Calculations on trigonal MnHg2Br6 (P-31m, #162) with r²SCAN+rVV10 yield a calculated energy band gap of 1.7 eV.
Calculations on monoclinic SnZnP4O12 (C2/c, #15) with DFT-r2SCAN yield a calculated energy band gap of 4.5 eV.
Calculations on Al4GeC4 (P63mc) with DFT-HSE06 yield a calculated energy band gap of 1.6 eV.
With DFT-r2SCAN, we obtain for orthorhombic PtRuV2 (Cmmm, #65) a calculated energy band gap of 0.0 eV.